Crystal  Space group  Case  Functional  Remark  Result
bare CoO(100)  -  ligand transfer O* + SF4 → O-SF3* + F*, which hands F to a top Co atom (originally bonded to 5 O), 1.42 nm² cell  r2SCAN+rVV10  not checked against measurements; a surface atom is also pulled from its site  adsorption energy E_ads prior to reaction, with negative values for exothermic adsorption -2.19 eV
gas-phase dissociation SiMe(OMe)3 → Si(OMe)3 + CH3  -  -  ωB97M-V//ωB97X-D3(BJ)  not checked against measurements  bond strength (BDE, 0 K) 4.23 eV
Ne/h-BN (one atom on a free-standing monolayer with a single B vacancy)  -  -  HSE06-D3(BJ) on r2SCAN+rVV10 geometries  r2SCAN+rVV10 missed its lab check on the few such cases measured; partly strain, at r2SCAN+rVV10's lattice constant  energy of the penetration transition state with respect to the free gas 3.09 eV; Ea for membrane permeation (from the physisorbed state) 3.12 eV
phosphorus at the symmetric [-111] tilt boundary Σ7 (321) of fcc rhodium  -  solute in interstitial positions, 3.7 per nm² of boundary area  r2SCAN + Landauer transport  this method missed its lab check on pure metals' clean boundaries; may not be converged  solute-induced increase in specific grain boundary resistance -0.010 fΩ m²; area-specific resistance 0.493 fΩ m²; ⟨R⟩, average electron reflection probability 53.3 %; Landauer G/A 1.080 ×10¹⁵ S/m²
van der Waals heterostructure of monolayer PtS2 on polar monolayer Ga2S3 (α-In2Se3 structure)  -  1×1 PtS2 on the octahedral side of a 1×1 polar layer, the latter strained to match with its dipole pointing away from the interface  r2SCAN+rVV10  not checked against measurements  energy of the top of the valence band measured from the vacuum level on the upper side, at 0.27 of the distance from Γ to K -6.547 eV; contribution of layer 1 from the bottom to the valence band maximum 11 %; contribution of layer 2 from the bottom to the valence band maximum 89 %; CBM energy at the M point referenced to the top-surface vacuum level -5.060 eV; projected weight of the lowest-energy conduction band state on layer 1 from the bottom 97 %; projected weight of the lowest-energy conduction band state on layer 2 from the bottom 3 %
Hf-doped ZnO (P63mc, 6.25% of Zn sites substituted, 2.6×10²¹ cm⁻³)  -  periodic charge-neutral doping, pristine r2SCAN lattice constants, SOC not included  r2SCAN meta-GGA  the same calculation in HSE06 missed its lab check  Moss–Burstein shift from rigid-band filling of the pure host to the same electron concentration 2.746 eV; optical effective mass of the undoped host in the rigid-band approximation at the same electron concentration 0.706 m₀; rigid-band unscreened plasma energy of the pristine host at equal electron density 3.22 eV
underdense amorphous InGaZnO4 of density 4.75 g/cm³  -  In atom (neighbours O at 2.03, 2.08, 2.10 and 2.44 Å; H at 1.78 Å; nearest metal Zn at 2.90 Å; 1.78 Å from the defect) at an O vacancy holding one H (charge +1; as H on metal; the missing O was bonded to 1 In, 1 Ga and 1 Zn; nearest metals Zn at 1.8 Å, Ga at 2.2 Å, In at 2.2 Å, Ga at 3.2 Å and Zn at 3.7 Å)  r2SCAN meta-GGA  such values missed their lab check, which had only other elements; a learned potential made the glass  quadrupole coupling constant C_Q of ¹¹⁵In -233 MHz; quadrupolar asymmetry parameter ηQ 0.52
La3Ni3Zn  Cmcm  r2SCAN structure, axes a < b < c  DFT (PBEsol)  -  ballistic conductance per unit area across the (111) plane 0.426 ×10¹⁵ S/m²
ordered Hf0.5Zr0.5O2  Cmmm, orthorhombic  Na dopant on a Zr site (Na_Zr)  HSE06 hybrid DFT  -  nearest-neighbour distance dNN of Na (neighbour: O), charge +1 2.14 Å; sodium displacement from the lattice site in the +1 charge state 0.13 Å; nearest-neighbour distance dNN of Na (neighbour: O), charge 0 2.10 Å; sodium displacement from the lattice site in the 0 charge state 0.34 Å; nearest-neighbour distance dNN of Na (neighbour: O), charge -3 2.22 Å; sodium displacement from the lattice site in the -3 charge state 0.01 Å
dehydrated amorphous SiO2 with strained, exposed Si sites and 1.4 free OH/nm²  -  C atom (in C5H5; bonded to H and 2 C; one of 4 alike) of reacted MgCp2 (split into C5H5Mg (on O) and C5H5 (on Si)), adsorbate coverage of 0.69 per nm²  r2SCAN ΔSCF on r2SCAN+rVV10 geometries  its lab check passed, but had no case like this; one small patch, and a learned potential made the glass; the surface is metastable, as it has a lower form; other products may be lower  C 1s core-level binding energy (CLBE, from the surface's pre-adsorption vacuum level, aligned to one measured peak) 290.08 eV
dissociation of [Ru(C2H8N2)(H2O)4]³⁺ into [Ru(C2H8N2)(OH)(H2O)3]²⁺ and H⁺ in water  -  ligand, in any protonation state: ethylenediamine  r2SCAN-D4/SMD//B3LYP-D4 with 12 explicit outer waters  the same calculation in ωB97M-V/SMD missed its lab check; the method's mean absolute error on like measurements is 2.6 log units  negative base-10 logarithm of the acid dissociation constant at 25 °C -0.7
amorphous Si3N4 with 4.3 NH2 and 4.3 NH per nm²  -  reaction N-H* + Ru(EtCp)2 → N-Ru(EtCp)* + EtCpH (Ru(EtCp)2 = bis(ethylcyclopentadienyl)ruthenium) at a full inhibitor layer of butyltrihydroxysilane (bound by Si(nBu)(OH)3 + NH2* → SiC4H11O3* + NH3; 3.4 per nm²), less one molecule per cell,, 1.16 nm² cell  ωB97M-V//r2SCAN+rVV10  not checked against measurements; an unconfirmed saddle; its edge-sharing tetrahedra may be unusually reactive; one patch of a glass that a learned potential made; the reference layer relaxed to a lower form; the slab has a lower form  energy of the transition state with respect to the separated reactants 2.49 eV; activation barrier relative to the adsorbed state 3.91 eV; inhibitor-induced shift in transition-state energy (inhibited minus uninhibited surface, each at its best site) 0.51 eV